Task: estimate the AM05 result for trigonal Bi2Ni2LaBa (space group P-3m1).
Answer: E_form -0.44 eV per atom

Task: estimate the MACE-MPA-0 (machine-learned potential) result for rhombohedral ordered Mg0.5Cd0.5S (space group R3m).
Answer: E_form -1.03 eV per atom

Task: estimate the vdW-DF3-opt2 result for orthorhombic MoPAs (space group Cmc21) (remark: doubtful: it includes the strain energy of another functional's geometry).
Answer: E_form -0.43 eV per atom

Q: What does r²SCAN give for orthorhombic AgZnCaBa (space group Amm2)?
A: The E_form is -0.22 eV per atom.

Task: estimate the vdW-DF-cx result for orthorhombic Zn6Pd3Ta2Zr (space group Imm2) (remark: doubtful: it includes the strain energy of another functional's geometry).
Answer: E_form -0.25 eV per atom

Q: What does WC give for Li4AuI2Cl (space group P2/m) (remark: doubtful: it includes the strain energy of another functional's geometry)?
A: The E_form is -1.13 eV per atom.

Task: estimate the r²SCAN result for CsInRuH6 (space group P312).
Answer: E_form -0.19 eV per atom

Task: estimate the r²SCAN result for tetragonal InScY (space group P4/nmm).
Answer: E_form -0.48 eV per atom

Task: estimate the N12 result for Cd2I3Cl3 (space group C2).
Answer: E_form -0.66 eV per atom

Q: What does r²SCAN give for monoclinic ordered Ba2Zn0.75Cd0.25 (space group C2/m)?
A: The E_form is -0.17 eV per atom.

Task: estimate the PET-OMAD-S (machine-learned potential) result for CuVN2 (space group R-3m).
Answer: E_form -0.27 eV per atom

Q: What does PET-OMat-S (machine-learned potential) give for monoclinic Bi2AuAgCaBa (space group C2/m)?
A: The E_form is -0.65 eV per atom.

Q: What does SevenNet-0 (machine-learned potential) give for monoclinic SnSr3Li4GeN6 (space group Cm)?
A: The E_form is -0.56 eV per atom.

Task: estimate the r²SCAN result for hexagonal LiScO2 (space group P63/mmc).
Answer: E_form -3.08 eV per atom

Task: estimate the r²SCAN result for hexagonal PbMnY (space group P63/mmc).
Answer: E_form -0.34 eV per atom

Task: estimate the DFT-LDA result for hexagonal Y2TeSeH2 (space group P-6m2).
Answer: E_form -1.47 eV per atom

Task: estimate the GGA-PBEsol result for rhombohedral BiFeTiNaO6 (space group R3) (remark: doubtful).
Answer: E_form -1.89 eV per atom

Q: What does WC give for tetragonal FeGaCu2Te4 (space group I-4) (remark: doubtful: it includes the strain energy of another functional's geometry)?
A: The E_form is 0.05 eV per atom.

Q: What does PET-MAD-S 1.6 (machine-learned potential) give for In4Al2PSb5 (space group P3m1)?
A: The E_form is -0.24 eV per atom.

Task: estimate the DFT-LDA result for tetragonal ZnRh2Nb (space group I4/mmm) (remark: doubtful: it includes the strain energy of another functional's geometry).
Answer: E_form -0.53 eV per atom

Task: estimate the SOGGA result for trigonal Fe3LaSr2O9 (space group P-3m1).
Answer: E_form -2.23 eV per atom

Task: estimate the AM05 result for hexagonal Al3Pd2Sr (space group P6/mmm).
Answer: E_form -0.65 eV per atom

Task: estimate the DFT-LDA result for hexagonal MoTi2B6 (space group P6/mmm).
Answer: E_form -0.91 eV per atom

Q: What does AM05 give for tetragonal SnAg2MgSe4 (space group I-42m)?
A: The E_form is -0.46 eV per atom.